First-principles data

At the MVS level, Ba2ErNbO6 (Fm-3m) shows a magnetic moment per atom of 0.3 μ_B/atom. At the AM05 level, Cs2KVBr6 (Fm-3m) (lattice parameters set to Cs2KVCl6 values) shows a magnetic moment per atom of 0.2 μ_B/atom. According to r²SCAN+D3(BJ), C12H12Cl4CuN2 (P-1) has a magnetic moment per atom of 0.0 μ_B/atom. According to DFT-HSE06, MoIn2SbO8 (Cmmm) has a magnetic moment per atom of 0.1 μ_B/atom. At the HISS level, PuH3 (P63/mmc) shows a magnetic moment per atom of 1.2 μ_B/atom. At the TM level, Heusler MnCo2Si ((001) plane strained biaxially by -2.4%) shows a magnetic moment per atom of 1.2 μ_B/atom. As measured, unstrained MnCo2Si (L2_1, Fm-3m) has a saturation moment per atom of 1.24 μB. According to DFT-PBEsol, LaMnTiSn2 (I-4m2) (remark: doubtful) has a magnetic moment per atom of 0.4 μ_B/atom. At the DFT-r2SCAN level, Rh3Co4Ag (Pmm2) shows a magnetic moment per atom of 1.3 μ_B/atom. According to DFT-r2SCAN, Nb6Co7 mu phase (15 GPa) has a magnetic moment per atom of 0.3 μ_B/atom. At the DFT-PBEsol level, Ni3Li (I4/mmm) shows a magnetic moment per atom of 0.3 μ_B/atom. At the DFT-r2SCAN level, Sc6IrCo5 (Cmmm) (+3% uniaxial deformation along [001]) shows a magnetic moment per atom of 0.1 μ_B/atom. According to DFT-PBEsol, LaCoSb2 (P4/nmm) has a magnetic moment per atom of 0.2 μ_B/atom. At the DFT (LDA) level, CdCoF5 (Immm) (alternating spin-up and spin-down (110) planes) shows a magnetic moment per atom of 0.0 μ_B/atom. According to DFT (LDA), FeTeCl7 (P1) (at 8 GPa) has a magnetic moment per atom of 0.6 μ_B/atom. At the PBEsol+SOC level, Mg2Al2MnS6 (C2/m) shows a magnetic moment per atom of 0.5 μ_B/atom. According to MGGAC, Mn2Ga3 (P4/m) (magnetic ordering: ferromagnetic) has a magnetic moment per atom of 1.2 μ_B/atom. At the DFT-HSE06 level, Nb3Cr3C2N4 (P3m1) shows a magnetic moment per atom of 0.6 μ_B/atom. At the DFT-PBEsol level, Ta4TiFe (C2/m) shows a magnetic moment per atom of 0.0 μ_B/atom. At the DFT-PBEsol level, Ce6IrO12 (R-3) shows a magnetic moment per atom of 0.2 μ_B/atom. At the SCAN level, CoB (P-6m2) (on the lattice of RuB) shows a magnetic moment per atom of 0.5 μ_B/atom. According to DFT-HSE06, Sc3Co2Zn (P4/mmm) (alternating spin-up and spin-down (110) planes) has a magnetic moment per atom of 0.0 μ_B/atom. According to AM05, MnWP2 (P63/mmc) has a magnetic moment per atom of 0.4 μ_B/atom. At the DFT-PBEsol level, RuFe2AlC (P4/mmm) (120° spin spiral) shows a magnetic moment per atom of 0.0 μ_B/atom. At the DFT-HSE06 level, BaLaFeSnO6 (Pc) (magnetic ordering: ferromagnetic) shows a magnetic moment per atom of 0.5 μ_B/atom.